double perovskite NaBa$_2$ReO$_6$ by r²SCAN -> DOS effective mass m$_d$* of the conduction band 2.3 m0, conduction band effective density of states N$_c$ at 300 K 8.9e+19 cm⁻³, CB1–CB2 separation 0.80 eV, m$_h$* 2.9 m0, density of states effective mass of holes 9.2 m0, N$_v$ at 300 K 7e+20 cm⁻³
SrHg2O2Cl2 in P21/c by r²SCAN -> DOS effective mass m$_d$* of the conduction band 0.46 m0, conduction band effective density of states N$_c$ at 300 K 7.8e+18 cm⁻³, CB1–CB2 separation 1.46 eV, m$_h$* 5.0 m0, density of states effective mass of holes 7.3 m0, N$_v$ at 300 K 5e+20 cm⁻³
NaTl$_2$Br$_3$ in Immm, orthorhombic by r2SCAN+rVV10 -> DOS effective mass m$_d$* of the conduction band 0.70 m0, conduction band effective density of states N$_c$ at 300 K 1.5e+19 cm⁻³, CB1–CB2 separation 0.96 eV, m$_h$* 0.73 m0, density of states effective mass of holes 1.3 m0, N$_v$ at 300 K 3.7e+19 cm⁻³
NH$_4$AuWSe$_4$ in I$\bar{4}$, tetragonal by r2SCAN+rVV10 -> DOS effective mass m$_d$* of the conduction band 2.7 m0, conduction band effective density of states N$_c$ at 300 K 1.1e+20 cm⁻³, CB1–CB2 separation 0.27 eV, m$_h$* 1.5 m0, density of states effective mass of holes 6.5 m0, N$_v$ at 300 K 4.1e+20 cm⁻³
Rb$_3$KAu$_2$Sb$_2$ in Pm, monoclinic by r2SCAN+rVV10 -> DOS effective mass m$_d$* of the conduction band 0.45 m0, conduction band effective density of states N$_c$ at 300 K 7.6e+18 cm⁻³, CB1–CB2 separation 0.51 eV, m$_h$* 2.3 m0, density of states effective mass of holes 3.6 m0, N$_v$ at 300 K 1.7e+20 cm⁻³
Tl$_2$P$_2$S$_6$ in Immm, orthorhombic by r²SCAN -> DOS effective mass m$_d$* of the conduction band 2.5 m0, conduction band effective density of states N$_c$ at 300 K 1e+20 cm⁻³, CB1–CB2 separation 0.70 eV, m$_h$* 1.7 m0, density of states effective mass of holes 4.9 m0, N$_v$ at 300 K 2.7e+20 cm⁻³
BaCuZn$_2$F$_8$ in P$\bar{1}$, triclinic by r²SCAN -> DOS effective mass m$_d$* of the conduction band 13 m0, conduction band effective density of states N$_c$ at 300 K 1.2e+21 cm⁻³, energy offset of the next same-spin conduction band 2.07 eV, opposite-spin CB edge relative to the overall CB minimum 2.09 eV, m$_h$* 6.6 m0, density of states effective mass of holes 12 m0
Na$_2$MnNpS$_4$ in P2/m, monoclinic by r²SCAN -> DOS effective mass m$_d$* of the conduction band 5.5 m0, conduction band effective density of states N$_c$ at 300 K 3.2e+20 cm⁻³, energy offset of the next same-spin conduction band 0.02 eV, m$_h$* 1.6 m0, density of states effective mass of holes 3.5 m0, N$_v$ at 300 K 1.6e+20 cm⁻³